Calculated properties

Formula & System & Theory & Remark & Result \\
\hline
displacement of 2 H$_{2}$O from aqueous [Ga(C$_{2}$H$_{8}$N$_{2}$)(H$_{2}$O)$_{4}$]³⁺ by one C$_{2}$H$_{8}$N$_{2}$ to form [Ga(C$_{2}$H$_{8}$N$_{2}$)$_{2}$(H$_{2}$O)$_{2}$]³⁺ & ligand, in any protonation state: ethylenediamine & DLPNO-CCSD(T)/CBS//B3LYP-D4 plus ωB97M-V/SMD solvation with no outer waters & the same calculation in ωB97M-V/SMD missed its lab check; the method's mean absolute error on like measurements is 9.5 log units & decadic logarithm of the complexation constant at 25 °C 17.3 \\
aqueous complex formation ([Bi(H$_{2}$O$_{2}$)(OH)(H$_{2}$O)$_{4}$]^2+ + HO$_{2}$^- = [Bi(HO$_{2}$)$_{2}$(H$_{2}$O)$_{4}$]^+ + H$_{2}$O) & ligand, in any protonation state: peroxide & r2SCAN-D4/SMD//B3LYP-D4 with no outer waters & the same calculation in ωB97M-V/SMD missed its lab check; the method's mean absolute error on like measurements is 8.8 log units & decadic logarithm of the complexation constant at 25 °C 19.4 \\
[La(H$_{2}$O)$_{9}$]³⁺(aq) + F⁻(aq) ⇌ [LaF(H$_{2}$O)$_{8}$]²⁺(aq) + H$_{2}$O & - & ωB97M-V/SMD//B3LYP-D4 with 12 explicit outer waters & this method missed its lab check; the method's mean absolute error on like measurements is 1.8 log units & decadic logarithm of the complexation constant at 25 °C 2.8; standard molar Gibbs energy of reaction at 25 °C -16.2 kJ/mol \\
the aqueous equilibrium [Ni(C2H4NO2)(H2O)4]⁺ + C2H4NO2⁻ ⇌ [Ni(C2H4NO2)2(H2O)2] + 2 H2O & ligand, in any protonation state: glycinate & ωB97M-V/SMD//B3LYP-D4 with no outer waters & this method missed its lab check; the method's mean absolute error on like measurements is 8.1 log units & decadic logarithm of the complexation constant at 25 °C 10.7; standard molar Gibbs energy of reaction at 25 °C -61.2 kJ/mol \\
the aqueous equilibrium [La(H2O)9]³⁺ + C2H3O2⁻ ⇌ [La(C2H3O2)(H2O)8]²⁺ + H2O & ligand, in any protonation state: acetate & PBE0-D3(BJ)/SMD//B3LYP-D4 with no outer waters & the same calculation in ωB97M-V/SMD missed its lab check; the method's mean absolute error on like measurements is 8.8 log units & decadic logarithm of the complexation constant at 25 °C 5.9 \\
formation of the neutral aqueous complex [IrCl3(H2O)3] from [IrCl2(H2O)4]⁺ and Cl⁻ with release of H2O & - & ωB97M-V/SMD//B3LYP-D4 with 12 explicit outer waters & this method missed its lab check; the method's mean absolute error on like measurements is 1.8 log units & decadic logarithm of the complexation constant at 25 °C 2.8; standard molar Gibbs energy of reaction at 25 °C -15.7 kJ/mol \\
ligand-exchange reaction [Cu(H$_{2}$O)$_{4}$]⁺ + C$_{7}$H$_{6}$N$_{2}$ → [Cu(C$_{7}$H$_{6}$N$_{2}$)(H$_{2}$O)$_{2}$]⁺ + 2 H$_{2}$O in aqueous solution & ligand, in any protonation state: benzimidazole & ωB97M-V/SMD//B3LYP-D4 with 12 explicit outer waters plus a DLPNO-CCSD(T) correction found without them & the same calculation in ωB97M-V/SMD missed its lab check; the method's mean absolute error on like measurements is 2.3 log units & decadic logarithm of the complexation constant at 25 °C 7.6 \\
the aqueous equilibrium [ZrF5(H2O)]⁻ + F⁻ ⇌ [ZrF6]²⁻ + H2O & - & DLPNO-CCSD(T)/CBS//B3LYP-D4 plus ωB97M-V/SMD solvation with no outer waters & the same calculation in ωB97M-V/SMD missed its lab check; the method's mean absolute error on like measurements is 9.5 log units & decadic logarithm of the complexation constant at 25 °C 17.2 \\
aqueous equilibrium [Bi(H2O)8]³⁺ + C6H5N3 ⇌ [Bi(C6H5N3)(H2O)8]³⁺ & ligand, in any protonation state: benzotriazole & ωB97M-V/SMD//B3LYP-D4 with no outer waters & this method missed its lab check; the method's mean absolute error on like measurements is 8.1 log units & decadic logarithm of the complexation constant at 25 °C -2.5; standard molar Gibbs energy of reaction at 25 °C 14.4 kJ/mol \\
[Ir(NH$_{3}$)(H$_{2}$O)$_{5}$]^3+ + NH$_{3}$ <=> [Ir(NH$_{3}$)$_{2}$(H$_{2}$O)$_{4}$]^3+ + H$_{2}$O (aqueous) & - & ωB97M-V/SMD//B3LYP-D4 with 12 explicit outer waters & this method missed its lab check; the method's mean absolute error on like measurements is 1.8 log units & decadic logarithm of the complexation constant at 25 °C 10.9; standard molar Gibbs energy of reaction at 25 °C -62.0 kJ/mol \\
F⁻ coordination to aqueous [WF$_{5}$(H$_{2}$O)] forming [WF$_{6}$]⁻ with loss of H$_{2}$O & - & ωB97M-V/SMD//B3LYP-D4 with 12 explicit outer waters & this method missed its lab check; the method's mean absolute error on like measurements is 1.8 log units; a species often fell apart among outer waters & decadic logarithm of the complexation constant at 25 °C 3.1; standard molar Gibbs energy of reaction at 25 °C -17.7 kJ/mol \\
ligand exchange reaction [Ru(H$_{2}$O)$_{6}$]²⁺ + NH$_{2}$OH → [Ru(NH$_{2}$OH)(H$_{2}$O)$_{5}$]²⁺ + H$_{2}$O in water & ligand, in any protonation state: hydroxylamine & r2SCAN-D4/SMD//B3LYP-D4 with 12 explicit outer waters & the same calculation in ωB97M-V/SMD missed its lab check; the method's mean absolute error on like measurements is 1.9 log units; a structure keeps a stray imaginary mode & decadic logarithm of the complexation constant at 25 °C 12.0 \\
the aqueous equilibrium [Fe(H2O)6]³⁺ + Cl⁻ ⇌ [FeCl(H2O)5]²⁺ + H2O & - & PBE0-D3(BJ)/SMD//B3LYP-D4 with 12 explicit outer waters & the same calculation in ωB97M-V/SMD missed its lab check; the method's mean absolute error on like measurements is 2.2 log units & decadic logarithm of the complexation constant at 25 °C 1.1 \\
[In(H$_{2}$O)$_{6}$]^3+ + C$_{2}$H$_{3}$N <=> [In(C$_{2}$H$_{3}$N)(H$_{2}$O)$_{5}$]^3+ + H$_{2}$O (aqueous) & ligand, in any protonation state: acetonitrile & ωB97M-V/SMD//B3LYP-D4 with no outer waters & this method missed its lab check; the method's mean absolute error on like measurements is 8.1 log units & decadic logarithm of the complexation constant at 25 °C -1.4; standard molar Gibbs energy of reaction at 25 °C 8.1 kJ/mol \\
the aqueous equilibrium [Al(C2H5NO2)(OH)(H2O)4]²⁺ + C2H4NO2⁻ ⇌ [Al(C2H4NO2)2(H2O)2]⁺ + 3 H2O & ligand, in any protonation state: glycinate & PBE0-D3(BJ)/SMD//B3LYP-D4 with no outer waters & the same calculation in ωB97M-V/SMD missed its lab check; the method's mean absolute error on like measurements is 8.8 log units & decadic logarithm of the complexation constant at 25 °C 18.7 \\
[Ru(H$_{2}$O)$_{6}$]^3+ + CH$_{4}$N$_{2}$S <=> [Ru(CH$_{4}$N$_{2}$S)(H$_{2}$O)$_{5}$]^3+ + H$_{2}$O (aqueous) & ligand, in any protonation state: thiourea & r2SCAN-D4/SMD//B3LYP-D4 with 12 explicit outer waters & the same calculation in ωB97M-V/SMD missed its lab check; the method's mean absolute error on like measurements is 1.9 log units; a structure keeps a stray imaginary mode & decadic logarithm of the complexation constant at 25 °C 7.3 \\
the aqueous equilibrium [Pb(H2O)6]²⁺ + C2H6O7P2²⁻ ⇌ [Pb(C2H6O7P2)(H2O)3] + 3 H2O & ligand, in any protonation state: 1-hydroxyethane-1,1-diphosphonate & ωB97M-V/SMD//B3LYP-D4 with 12 explicit outer waters & this method missed its lab check; the method's mean absolute error on like measurements is 1.8 log units & decadic logarithm of the complexation constant at 25 °C 5.6; standard molar Gibbs energy of reaction at 25 °C -31.8 kJ/mol \\
[In(H$_{2}$O)$_{6}$]³⁺(aq) + C$_{4}$H$_{4}$O$_{5}$²⁻(aq) ⇌ [In(C$_{4}$H$_{4}$O$_{5}$)(H$_{2}$O)$_{3}$]⁺(aq) + 3 H$_{2}$O & ligand, in any protonation state: L-malate & PBE0-D3(BJ)/SMD//B3LYP-D4 with 12 explicit outer waters & the same calculation in ωB97M-V/SMD missed its lab check; the method's mean absolute error on like measurements is 2.2 log units & decadic logarithm of the complexation constant at 25 °C 10.2 \\
coordination of the C$_{6}$H$_{5}$O$_{7}$³⁻ ligand to [Sr(H$_{2}$O)$_{9}$]²⁺ that forms [Sr(C$_{6}$H$_{5}$O$_{7}$)(H$_{2}$O)$_{5}$]⁻ and liberates 4 H$_{2}$O under aqueous conditions & ligand, in any protonation state: citrate & ωB97M-V/SMD//B3LYP-D4 with no outer waters & this method missed its lab check; the method's mean absolute error on like measurements is 8.1 log units & decadic logarithm of the complexation constant at 25 °C 12.5; standard molar Gibbs energy of reaction at 25 °C -71.6 kJ/mol \\
aqueous equilibrium [FeCl3(H2O)2]⁻ + Cl⁻ ⇌ [FeCl4]²⁻ + 2 H2O & - & ωB97M-V/C-PCM//B3LYP-D4 with no outer waters & the same calculation in ωB97M-V/SMD missed its lab check & decadic logarithm of the complexation constant at 25 °C 2.9 \\
the aqueous equilibrium [Cu(C3H2O4)(H2O)3] + C3H2O4²⁻ ⇌ [Cu(C3H2O4)2(H2O)]²⁻ + 2 H2O & ligand, in any protonation state: malonate & ωB97M-V/C-PCM//B3LYP-D4 with no outer waters & the same calculation in ωB97M-V/SMD missed its lab check & decadic logarithm of the complexation constant at 25 °C 17.5 \\
ligand exchange reaction [Pt(H$_{2}$O)$_{4}$]²⁺ + NH$_{3}$ → [Pt(NH$_{3}$)(H$_{2}$O)$_{3}$]²⁺ + H$_{2}$O in water & - & LC-ωPBE-D3(BJ)/SMD//B3LYP-D4 with no outer waters & the same calculation in ωB97M-V/SMD missed its lab check; the method's mean absolute error on like measurements is 8.8 log units & decadic logarithm of the complexation constant at 25 °C 17.5 \\
displacement of 2 H$_{2}$O from aqueous [Cr(H$_{2}$O)$_{6}$]³⁺ by one C$_{2}$H$_{8}$N$_{2}$ to form [Cr(C$_{2}$H$_{8}$N$_{2}$)(H$_{2}$O)$_{4}$]³⁺ & ligand, in any protonation state: ethylenediamine & LC-ωPBE-D3(BJ)/SMD//B3LYP-D4 with no outer waters & the same calculation in ωB97M-V/SMD missed its lab check; the method's mean absolute error on like measurements is 8.8 log units & decadic logarithm of the complexation constant at 25 °C 21.2 \\
ligand exchange reaction [Zn(H$_{2}$O)$_{6}$]²⁺ + N$_{2}$H$_{4}$ → [Zn(N$_{2}$H$_{4}$)(H$_{2}$O)$_{5}$]²⁺ + H$_{2}$O in water & ligand, in any protonation state: hydrazine & r2SCAN-D4/SMD//B3LYP-D4 with 12 explicit outer waters & the same calculation in ωB97M-V/SMD missed its lab check; the method's mean absolute error on like measurements is 1.9 log units & decadic logarithm of the complexation constant at 25 °C -0.2 \\
aqueous equilibrium [Ce(H2O)9]⁴⁺ + F⁻ ⇌ [CeF(H2O)7]³⁺ + 2 H2O & - & LC-ωPBE-D3(BJ)/SMD//B3LYP-D4 with no outer waters & the same calculation in ωB97M-V/SMD missed its lab check; the method's mean absolute error on like measurements is 8.8 log units & decadic logarithm of the complexation constant at 25 °C 29.9 \\
the aqueous equilibrium [SnCl3(H2O)3]⁺ + Cl⁻ ⇌ [SnCl4(H2O)2] + H2O & - & ωB97M-V/SMD//B3LYP-D4 with no outer waters & this method missed its lab check; the method's mean absolute error on like measurements is 8.1 log units & decadic logarithm of the complexation constant at 25 °C 13.2; standard molar Gibbs energy of reaction at 25 °C -75.5 kJ/mol \\
displacement of 2 H$_{2}$O from aqueous [In(C$_{2}$H$_{7}$NO)(H$_{2}$O)$_{4}$]³⁺ by one C$_{2}$H$_{7}$NO to form [In(C$_{2}$H$_{7}$NO)$_{2}$(H$_{2}$O)$_{2}$]³⁺ & ligand, in any protonation state: ethanolamine & DLPNO-CCSD(T)/CBS//B3LYP-D4 plus ωB97M-V/SMD solvation with no outer waters & the same calculation in ωB97M-V/SMD missed its lab check; the method's mean absolute error on like measurements is 9.5 log units & decadic logarithm of the complexation constant at 25 °C 9.0 \\
displacement of 2 H$_{2}$O from aqueous [Co(H$_{2}$O)$_{6}$]³⁺ by one C$_{2}$H$_{8}$N$_{2}$ to form [Co(C$_{2}$H$_{8}$N$_{2}$)(H$_{2}$O)$_{4}$]³⁺ & ligand, in any protonation state: ethylenediamine & ωB97M-V/SMD//B3LYP-D4 with 12 explicit outer waters plus a DLPNO-CCSD(T) correction found without them & the same calculation in ωB97M-V/SMD missed its lab check; the method's mean absolute error on like measurements is 2.3 log units; a structure keeps a stray imaginary mode & decadic logarithm of the complexation constant at 25 °C 25.3 \\
formation of [In(H$_{2}$NSO$_{3}$)(H$_{2}$O)$_{5}$]²⁺ from [In(H$_{2}$O)$_{6}$]³⁺ and H$_{2}$NSO$_{3}$⁻ in aqueous solution with release of H$_{2}$O & ligand, in any protonation state: sulfamate & ωB97M-V/C-PCM//B3LYP-D4 with no outer waters & the same calculation in ωB97M-V/SMD missed its lab check & decadic logarithm of the complexation constant at 25 °C 9.1 \\
aqueous equilibrium [Zr(H2O)8]⁴⁺ + Cl⁻ ⇌ [ZrCl(H2O)7]³⁺ + H2O & - & PBE0-D3(BJ)/SMD//B3LYP-D4 with 12 explicit outer waters & the same calculation in ωB97M-V/SMD missed its lab check; the method's mean absolute error on like measurements is 2.2 log units & decadic logarithm of the complexation constant at 25 °C 0.7 \\
the aqueous equilibrium [Ce(H2O)8]³⁺ + H3SiO4⁻ ⇌ [Ce(H3SiO4)(H2O)7]²⁺ + H2O & ligand, in any protonation state: silicate & LC-ωPBE-D3(BJ)/SMD//B3LYP-D4 with no outer waters & the same calculation in ωB97M-V/SMD missed its lab check; the method's mean absolute error on like measurements is 8.8 log units & decadic logarithm of the complexation constant at 25 °C 11.7 \\
reaction of [Co(H$_{2}$O)$_{6}$]²⁺ with C$_{4}$H$_{4}$O$_{5}$²⁻ in water to give [Co(C$_{4}$H$_{4}$O$_{5}$)(H$_{2}$O)$_{3}$] and 3 H$_{2}$O & ligand, in any protonation state: L-malate & LC-ωPBE-D3(BJ)/SMD//B3LYP-D4 with no outer waters & the same calculation in ωB97M-V/SMD missed its lab check; the method's mean absolute error on like measurements is 8.8 log units & decadic logarithm of the complexation constant at 25 °C 14.8 \\